- H-terminated Si(110) with an additional 3.2 H per nm², recoil ejection of SiH3 from the surface, kick along the outward normal to the group SiH3 as a whole, which has 1 Si-Si bond to the surface and whose Si lies 0.91 Å below the highest atom, 1.25 nm² cell at 0 K, one trajectory after a recoil of 4.1 eV: r²SCAN molecular dynamics magnetic moment summed over the atomic spheres of the SiH$_3$ at 11.77 fs 0.00 μB, magnetic moment summed over the atomic spheres of the SiH$_3$ at 22.05 fs 0.00 μB, magnetic moment summed over the atomic spheres of the SiH$_3$ at 37.46 fs 0.00 μB, magnetic moment summed over the atomic spheres of the SiH$_3$ at 55.54 fs 0.00 μB, magnetic moment summed over the atomic spheres of the SiH$_3$ at 79.74 fs 0.25 μB